{"compound": "S-substituted InGaZnO4 (R3m, 2.78% of the O sublattice, 1.4×10²¹ cm⁻³)", "system": "Ga–Zn layer-segregated crystal, periodically repeated neutral dopant, mirror-only (m) site next to 1 Ga and 3 Zn, fixed undoped r2SCAN cell, no spin–orbit coupling", "method": "HSE06 on r²SCAN geometries", "remark": "not checked against measurements; another form is close in energy, and other methods may prefer it; the valence band edge is ill-defined", "calculated mean energy of the S p level in the gap (above the valence band edge) [eV]": 0.30, "calculated bottom of the S p level in the gap (above the valence band edge) [eV]": 0.17, "calculated top of the S p level in the gap (above the valence band edge) [eV]": 0.43, "filling of the S p level in the gap [%]": 100, "share on S of the S p level in the gap [%]": 31}